Fe5C2 (space group C2/c) was studied in r²SCAN + SOC, where its orbital moment μL of C for b-axis magnetisation equals -0.002 μ_B and its orbital moment per C atom for M ∥ [−0.09 0 1] equals -0.002 μ_B.